Simulation summary

Formula, Space group, System, Method, Mean atomic volume [A^3/atom]
BiLiRb2, "Cmcm, no. 63", -, PBEsol, 40.1
Zn2SnCdTe4, "I-4, no. 82", uniaxial strain ε = -0.75% along [001], PBEsol+D3(BJ), 33.1
Bi2Ba3Se6, "R-3m, no. 166", -, rVV10, 33.5
Rb2TlInTe2, Pm, -, PBEsol, 40.5
WTiSSe3, "P3m1, no. 156", -, r2SCAN+rVV10, 20.7
Sn2GaPtBa, "Fmm2, no. 42", -, AM05, 24.5
Rb2AgRhH6, P-3m1, -1.5% biaxial strain in the (0001) plane, PBEsol, 15.5
HgSnS2, P63mc, -, r2SCAN+rVV10, 26.0
ZnCd2BeS4, "R3m, no. 160", uniaxial strain ε = -1.2% along [11-20], PBEsol, 20.4
Ca2NI, "P63/mmc, no. 194", +2% equibiaxial strain in (10-10), r2SCAN, 23.4
ordered Sc0.5Al0.5N, "P4/nmm, no. 129", at 3 GPa, PET-OMAD-S (machine-learned potential), 9.7
Cu2LuLaO2Se2, "P4mm, no. 99", uniaxial strain ε = -2.4% along [100], r2SCAN, 16.8
InGa2N3, P3m1, +1.2% biaxial strain in the (0001) plane, PBEsol, 12.9
AlIn3As2Sb2, "P3m1, no. 156", uniaxial strain ε = -2% along [0001], r2SCAN, 30.0
W3Nb2Ta, "Amm2, no. 38", -, r2SCAN, 16.8
RuSrP, "P4/nmm, no. 129", -1.6% equibiaxial strain in (001), HSE06, 23.8